{"formula": "InSc2AlN4", "sg": "P2/m", "xc": "DFT (PBE)", "mean In-site bond distance (CN = 6) [Å]": 2.278}
{"formula": "ordered Sc₀.₅In₀.₅N", "sg": "C2/m", "xc": "DFT (PBE)", "mean In-site bond distance (CN = 6) [Å]": 2.343}
{"formula": "ordered Ga₀.₅In₀.₅Sb", "sg": "Cm", "xc": "DFT (PBE)", "mean In-site bond distance (CN = 6) [Å]": 3.112}